{"formula": "Si-terminated PtSi(011) surface with one Si atom at 5.1 Å depth replaced by B", "case": "axes b < a < c", "xc": "rev-vdW-DF2", "height of the boron atom over the uppermost atoms of the pristine surface [Å]": -4.98, "B offset from the lattice site [Å]": 0.12, "d_min(B–Pt) [Å]": 2.19, "Bader net atomic charge Q(B) [e]": 0.35, "maximum host-atom displacement [Å]": 0.28}